First-principles data

Task: estimate the DD-RSH-CAM result for an aluminum substitutional on germanium in α-germanium selenide [Pnma, #62] (remark: this method missed its lab check).
Answer: most positive stable charge state 1 e and lowest value of q among the stable charge states -1 e

Q: What does r2SCAN+rVV10 give for the reaction O-Mo(NMe2)3* → O-MoH(NMe2)2* + MeN=CH2 (β-hydride elimination; following O-H* + Mo(NMe2)4 → O-Mo(NMe2)3* + HNMe2; the grafted Mo is bonded to one O of the surface) on α-cristobalite SiO2(101) with 4.9 single Si-OH groups per nm² (cell cross-section 1.63 nm² parallel to the surface)?
A: The E_ZPE(TS) − E_ZPE(initial state) is -0.11 eV.

Task: estimate the r2SCAN meta-GGA result for vacancy-mediated ruthenium diffusion in hexagonal zirconium diboride (ZrB2) [P6/mmm, #191] (substitutional on the Zr site, paired with V_Zr).
Answer: net atomic charge of Ru from Bader analysis, lowest-energy state 0.27 e, magnetic moment of Ru in the lowest-energy state 0.0 μB, defect relaxation volume in the ground state -9.7 Å³, shortest Ru-B distance in the lowest-energy state 2.45 angstrom and shortest Ru-Zr distance in the lowest-energy state 3.08 angstrom

Q: What does B3LYP-D4/C-PCM with no outer waters give for [Sr(H2PO4)(H2O)7]+ in aqueous media (square antiprismatic, singlet, ligand bound by 1 phosphoryl O, protonated at phosphoryl O ×2; ligand, in any protonation state: phosphate)?
A: The bond length from Sr to the ligand's phosphoryl O is 2.537 Å, the shortest Sr–O(water) distance is 2.615 angstrom and the maximum Sr–O(water) bond length is 2.717 angstrom.